Simulation summary

crystal	symmetry	method	crystal density [g/cm³]	E_hull (compound itself excluded from the hull) [meV/atom]	cohesive energy [eV atom⁻¹]
strontium trisulfide	Pc, monoclinic	r²SCAN	3.03	30	3.87